Computed values

| Compound | Symmetry | Case | Method | Result |
|---|---|---|---|---|
| FeCoNi6 | Cmcm | +0.5% isotropic strain within the (010) plane | r2SCAN meta-GGA | mean density of states in a window of roughly ±0.4 eV centred on EF 0.859 states/eV per atom; DOS spin polarization near EF -68.76 %; maximum local spin moment 3.195 Bohr magnetons; elastic strain energy 0.517 meV atom⁻¹; avg. in-plane stress (+ = tension) 1.345 GPa |
| Sc4CoNi3Ga8 | Cm | - | r2SCAN meta-GGA | mean density of states in a window of roughly ±0.4 eV centred on EF 0.477 states/eV per atom |
| HfFe2B2 | I4/mmm | - | mBEEF | mean density of states in a window of roughly ±0.4 eV centred on EF 0.343 states/eV per atom; maximum local spin moment 1.894 Bohr magnetons |
| NbPt4Se8Te2 | P3m1 | +2.4% isotropic strain within the (0001) plane | HSE06+D3(BJ) | mean density of states in a window of roughly ±0.4 eV centred on EF 0.274 states/eV per atom |
| Zr3Ni4Si3Ge | Imm2 | -1% isotropic strain within the (001) plane | GGA-PBEsol | mean density of states in a window of roughly ±0.4 eV centred on EF 0.404 states/eV per atom; elastic strain energy 3.373 meV atom⁻¹; avg. in-plane stress (+ = tension) -3.758 GPa |
| D024 TiPt3 | P6_3/mmc | - | optPBE-vdW | mean density of states in a window of roughly ±0.4 eV centred on EF 0.605 states/eV per atom |
| HfMo3Se2Te6 | P3m1 | uniaxial strain ∥ [0001]: -1.2% | HSE06 hybrid DFT | mean density of states in a window of roughly ±0.4 eV centred on EF 0.123 states/eV per atom |
| InZrN2 | R-3m | - | DFT-LDA | mean density of states in a window of roughly ±0.4 eV centred on EF 0.362 states/eV per atom |
| Pd8Si2Bi | C2/m | - | optB88-vdW | mean density of states in a window of roughly ±0.4 eV centred on EF 0.399 states/eV per atom |
| Cu3InSb2 | Cmcm | - | r2SCAN meta-GGA | mean density of states in a window of roughly ±0.4 eV centred on EF 0.357 states/eV per atom |
| TaNb3Ni8Cu4 | Fmm2 | at 10 GPa | GGA-PBEsol | mean density of states in a window of roughly ±0.4 eV centred on EF 0.594 states/eV per atom |
| NbN | Cmcm | fixed MoN cell | r2SCAN meta-GGA | mean density of states in a window of roughly ±0.4 eV centred on EF 0.313 states/eV per atom |